Computed values

Rh4CuAl3 (Pmmm) was studied in HSE, where its N(E) within ~0.4 eV of EF equals 0.290 states/eV per atom.
Within r2SCAN-L, a neutral platinum-on-gold antisite (Pt_{Au}) in AuPt6Rh (P4/mmm) (cell size N_atoms = 32) is found to have a N(E) within ~0.4 eV of EF of 1.520 states/eV per atom.
Neutral interstitial platinum (Pt_{i}) in Pt3TiSi6 (P3m1) (cell size N_atoms = 30) was studied in GGA-PBEsol, where its N(E) within ~0.4 eV of EF equals 0.352 states/eV per atom.
Within r²SCAN, Mn substituting for Ta (site 1 of 2) in TiTaC2 (R-3m) (25% Mn) is found to have a N(E) within ~0.4 eV of EF of 0.244 states/eV per atom, a spin polarisation near the Fermi level of -8.94 %, a total magnetization of the cell of 2.435 Bohr magnetons and a largest local spin magnetic moment μ_spin of 2.588 Bohr magnetons.
Zn substituting for Cu in ScCu4In (F-43m) (1 in 16) was studied in r²SCAN, where its N(E) within ~0.4 eV of EF equals 0.302 states/eV per atom.
Within r²SCAN, In substituting for Fe in Heusler FeCo2Ge (Fm-3m) (1 in 8) is found to have a N(E) within ~0.4 eV of EF of 0.198 states/eV per atom, a spin polarisation near the Fermi level of 59.13 %, a total magnetization of the cell of 43 Bohr magnetons and a largest local spin magnetic moment μ_spin of 3.121 Bohr magnetons.
AgTi3S6 (P-31c) was studied in BEEF-vdW, where its N(E) within ~0.4 eV of EF equals 0.488 states/eV per atom.
Within GAM, a neutral tantalum-on-niobium antisite (Ta_{Nb}) (6-fold site) in Nb3Ta2C4 (C2/m) (cell size N_atoms = 27) is found to have a N(E) within ~0.4 eV of EF of 0.333 states/eV per atom.
Rhenium substituting for titanium (Re_{Ti}) in B1 TiC (1 out of 16) was studied in r2SCAN-L, where its N(E) within ~0.4 eV of EF equals 0.273 states/eV per atom.
SnPt9Mn2 (P4/mmm) was studied in r2SCAN-L, where its N(E) within ~0.4 eV of EF equals 0.705 states/eV per atom, its spin polarisation near the Fermi level equals 19.46 % and its largest local spin magnetic moment μ_spin equals 3.932 Bohr magnetons.
In14Ni3Pd3 (R3m) was studied in r2SCAN-L, where its N(E) within ~0.4 eV of EF equals 0.270 states/eV per atom.
Aluminum substituting for zinc (Al_{Zn}) in ZnCo4Sc (F-43m) (1 out of 4) was studied in HSE, where its N(E) within ~0.4 eV of EF equals 0.378 states/eV per atom, its spin polarisation near the Fermi level equals -4.26 %, its total magnetization of the cell equals 28.62 Bohr magnetons and its largest local spin magnetic moment μ_spin equals 2.097 Bohr magnetons.
V8Al4CN3 (P-3m1) was studied in LDA, where its N(E) within ~0.4 eV of EF equals 0.669 states/eV per atom.
A neutral boron interstitial (B_{i}) in Pd2YSb (P63/mmc) (cell size N_atoms = 32) was studied in vdW-DF-cx, where its N(E) within ~0.4 eV of EF equals 0.523 states/eV per atom.
Within HSE, zinc substituting for gallium (Zn_{Ga}) in GaTi4GeN2 (P-6m2) (1 out of 4) is found to have a N(E) within ~0.4 eV of EF of 0.345 states/eV per atom.
A neutral indium-on-magnesium antisite (In_{Mg}) in In8Mg4Sr (C2/m) (cell size N_atoms = 26) was studied in HSE, where its N(E) within ~0.4 eV of EF equals 0.382 states/eV per atom.
Carbon substituting for nitrogen (C_{N}) in antiperovskite Co4N (1 out of 8) was studied in LDA, where its N(E) within ~0.4 eV of EF equals 1.357 states/eV per atom, its spin polarisation near the Fermi level equals -63.67 %, its total magnetization of the cell equals 47.68 Bohr magnetons and its largest local spin magnetic moment μ_spin equals 1.877 Bohr magnetons.
Potassium substituting for barium (K_{Ba}) in BaTeSe2 (P4mm) (1 out of 8) was studied in r²SCAN, where its N(E) within ~0.4 eV of EF equals 0.251 states/eV per atom.
Within LAK, CdSn3S4 (Pm-3m) is found to have a N(E) within ~0.4 eV of EF of 0.111 states/eV per atom.
Within SG4, calcium substituting for strontium (Ca_{Sr}) in Al4SrBa (F-43m) (1 out of 4) is found to have a N(E) within ~0.4 eV of EF of 0.512 states/eV per atom.
A neutral magnesium-on-zinc antisite (Mg_{Zn}) in Zn2MgSr5 (Fmmm) (cell size N_atoms = 32) was studied in r2SCAN+SOC, where its N(E) within ~0.4 eV of EF equals 1.057 states/eV per atom.
Nb2V3W3 (Cmmm) was studied in HSE, where its N(E) within ~0.4 eV of EF equals 0.850 states/eV per atom, its Γ-point frequency of the computational cell's topmost phonon branch equals 301.4 cm⁻¹ and its formation energy referenced to the Cmmm phases of V5W3 and Nb5W3 equals 48.31 meV/atom.
Scandium substituting for hafnium (Sc_{Hf}) in Bi4Zr3Hf (Pmmn) (1 out of 4) was studied in HSE03, where its N(E) within ~0.4 eV of EF equals 0.505 states/eV per atom.
Within GGA-PBEsol, Al4AgCu3Pt2Rh2Ti4 (I-42m) is found to have a N(E) within ~0.4 eV of EF of 0.576 states/eV per atom and a formation energy referenced to the P-4m2 phases of Ti2RhPtCu2Al2 and Ti2RhPtAg2Al2 of 6.448 meV/atom.